Computed values

- baddeleyite-type hafnium dioxide, Hf-site Pb, charge +1, spin 1/2, about C1 symmetry, nucleus: O with 2 Hf at 2.05 to 2.16 Å and 1 Pb at 2.10 Å, 2.85 Å from the atom with the most spin: PBEsol on HSE06 geometries isotropic ¹⁷O HFCC -2.36 MHz, ¹⁷O dipolar hyperfine coupling T (A∥ = a$_{iso}$ + 2T) -7.32 MHz, ¹⁷O nuclear quadrupole coupling e²Qq/h -4.04 MHz, spin density integrated over the atom's Voronoi cell 0.045 electrons
- alpha-aluminium oxide, Al-site Ca, charge 0, spin 1/2, about C1 symmetry, nucleus: O with 4 Al at 1.84 to 1.98 Å, 4.92 Å from the atom with the most spin: DD-PBE0 on HSE06 geometries isotropic ¹⁷O HFCC -3.38 MHz, ¹⁷O dipolar hyperfine coupling T (A∥ = a$_{iso}$ + 2T) -3.49 MHz, ¹⁷O nuclear quadrupole coupling e²Qq/h 2.26 MHz, spin density integrated over the atom's Voronoi cell 0.018 electrons